First-principles data

[GGA-PBEsol] Pb3GeO8 [P2]: volume = 13 A^3/atom
[HSE06+D3(BJ)] Mo4ReS9Te [#8]: volume = 17 A^3/atom